First-principles data

A surface N atom (bonded to 2 Si, and to C of the adsorbate; 0.4 Å below the adsorbate-free surface's top heavy atom) beside intact adsorbed CO on bare β-Si3N4(0001) (coverage 0.67 per nm²) was studied in r2SCAN+rVV10 (remark: the surface is metastable, as it has a lower form), where its minimum N–Si bond length equals 1.72 angstrom, its longest N–Si bond length equals 1.76 angstrom and its N–C bond length to the adsorbate equals 1.33 angstrom.